When monoclinic MgCd₂HgS₄ (#6) (+2.4% uniaxial strain along [001], other dimensions held) is calculated with PBEsol, the energy relative to the unstrained cell is 3.520 meV/atom and the uniaxial stress, positive in tension is 1.923 GPa. When orthorhombic EuPd₂Pt₂Ag (#44) is calculated with HSEsol, the computed band gap is 0.00 eV. When cubic Ba₂SrSeO₆ (#225) is calculated with PBEsol, the shear modulus (Hill average) is 56.65 GPa, the Young's modulus (Hill average) is 146.2 GPa, the Poisson's ratio (Hill average) is 0.291, the longitudinal speed of sound in a polycrystal is 5.591 km/s and the transverse speed of sound in a polycrystal is 3.037 km/s. When tetragonal MgZn₂SbS₄ (#121) is calculated with HSE06, the density of states within about 0.2 eV of the Fermi level is 0.666 states/eV per atom. We ran r2SCAN on Ag4S3O3 (P1) (remark: without LO-TO splitting) and found that its highest zone-center phonon frequency is 521 cm-1. We ran HSE06 on monoclinic Ba₂CN₂BrI (#8) and found that its computed band gap is 4.91 eV. When tetragonal ScZrIn (#107) is calculated with PBEsol (remark: without LO-TO splitting), the highest zone-center phonon frequency is 225 cm-1. When BaPt2Cd (R-3m) is calculated with HSE06, the formation energy is -0.67 eV/atom.